When adsorbed XeF2 on an isolated S-deficient MoS2 monolayer, one out of every 16 upper-face S atoms being absent (molecularly adsorbed at 0.72 per nm²) is calculated with r2SCAN+rVV10 (remark: at best metastable, as a reacted form is lower in r2SCAN+rVV10), the smallest interatomic distance between non-bonded adsorbate Xe and surface S atoms is 3.76 Å and the largest Δr(Xe–F) upon adsorption is 0.006 Å.